Simulation summary

Within DFT (r2SCAN), a vacancy of O next to interstitial H in monoclinic ZrO2 (space group P21/c) (charge +1, at a 3-fold site of O, C1 symmetry, atom: the defect's H, with 3 Zr and 2 O as neighbours) (remark: the H fills the vacancy) is found to have a largest principal self-force constant with all other atoms frozen of 6.32 eV/Å², an on-site force constant along the intermediate principal axis (all other atoms fixed) of 4.22 eV/Å², a self-force constant along the softest principal axis with the rest of the lattice frozen of 1.95 eV/Å² and a harmonic zero-point energy difference (H minus D) of 56 meV. Within ωB97M-V//r2SCAN+rVV10, atomic H adsorbed on hydroxylated monoclinic HfO2(-111), with 2.3 terminal OH and 2.3 bridging OH per nm² (coverage 0.76 per nm²) (remark: not checked against measurements; a bond of the surface opens) is found to have an adsorption energy, defined as E(adsorbate/surface) − E(surface) − E(free adsorbate) of -0.63 eV and an adsorption energy relative to ½ H$_{2}$ of 1.73 eV. $\mathrm{Pt_{Si}}$ in α-silicon nitride (6c Wyckoff site, 4 N neighbors, mean distance 1.74 Å) was studied in hybrid DFT (HSE06) (remark: spin-orbit coupling matters here, and is left out; less sure for a partly filled d or f shell; the host's gap may be too narrow), where its trap level E$_{t}$ − E$_{v}$ (0/+) equals 1.26 eV, its trap depth E$_{c}$ − E$_{t}$ (0/+) equals 4.88 eV, its trap level E$_{t}$ − E$_{v}$ (-/0) equals 2.48 eV, its trap depth E$_{c}$ − E$_{t}$ (-/0) equals 3.65 eV, its trap level E$_{t}$ − E$_{v}$ (2-/-) equals 3.59 eV and its trap depth E$_{c}$ − E$_{t}$ (2-/-) equals 2.54 eV. Within HSE06 (partly with r2SCAN force constants) + T-matrix and Boltzmann transport, $\mathrm{Co_{C}}$ in 4H-silicon carbide (space group P6$_{3}$mc, #186) (4H polytype, C k site, charge state -1, off-site Co resembling an interstitial-vacancy pair, free-carrier scattering neglected, defect concentration 1×10²⁰ cm⁻³, directionally averaged) (remark: the same calculation in r2SCAN missed its lab check on dopants that give free carriers; the defect's scattering is probably a little low; from a small supercell, whose images affect the defect strongly) is found to have a suppression of the phonon thermal conductivity at 300 K of 67 % and an additional thermal resistivity at 300 K of 4.4 m K/kW. Within hybrid DFT (HSE06), a Ga vacancy near the interface of amorphous HfO$_{2}$ on amorphous InGa$_{3}$Zn$_{2}$O$_{8}$ (3.0 Å into the a-InGa$_{3}$Zn$_{2}$O$_{8}$ from interface 1) (remark: one site in one model; the defect moves or rebonds away from this site; includes a wider rearrangement of the stack; this method missed its lab check) is found to have an E(+2/0) − E$_{V}$, with E$_{V}$ of amorphous InGa$_{3}$Zn$_{2}$O$_{8}$ of 1.00 eV. Within PBEsol ΔSCF on r2SCAN+rVV10 geometries, a C atom (in C2H6Al; bonded to 3 H and Al, and to W of the surface) of the adsorbed product of the step AlMe3 → AlMe2* + Me* on bare W(110) (coverage 0.88 per nm²) (remark: not checked against measurements; the product may have lower forms) is found to have a C 1s core-electron binding energy shift (ΔCEBE) relative to C attached to 3 H and Al in an isolated Al(CH3)3 molecule, once the adsorbate-free surface's work function is added of -1.07 eV. Within rev-vdW-DF2, the reaction AlH(CH3)2* + TiF4* → AlH(CH3)2F* + TiF3* on Al-terminated γ-TiAl(110) (remark: this method missed its lab check) is found to have an E$_{TS}$ − E$_{IS}$, with the reactants adsorbed separately as the initial state of 0.75 eV. Within rev-vdW-DF2, the reaction CH3C(CH)(CH3)NH2* → CH3C(C)(CH3)NH2* + H* on Ir(111) (remark: this method missed its lab check) is found to have a barrier height from the adsorbed reactant to the transition state of 0.48 eV.